Computed values

film of NiSi3P4(100) [I-42m] on Sc2O3(100) [Ia-3] by r²SCAN+rVV10 with HSE06 band edges => valence offset (film less substrate) 3.69 eV, conduction offset (film less substrate) -1.08 eV
film of Bi2S3(100) [Pnma] on Cu2GeSe3(010) [Cc] by r²SCAN+rVV10 with HSE06 band edges => valence offset (film less substrate) -0.92 eV
film of Y2MoO6(100) [C2/c] on AlGaN2(100) [Pmc21] [wurtzite (11-20)] by r²SCAN+rVV10 with HSE06 band edges => valence offset (film less substrate) -0.54 eV, conduction offset (film less substrate) -1.60 eV
film of CdSiAs2(110) [I-42d] on CdS(10-10) [P63mc] by r²SCAN+rVV10 with HSE06 band edges => valence offset (film less substrate) 1.16 eV, conduction offset (film less substrate) 0.42 eV